Simulation summary

Within HSE06 with spin-orbit coupling where it matters, at 300 K, CaMg₂AsP (P2₁/c) is found to have a m*_DOS,h (HSE06) of 0.52 mₑ.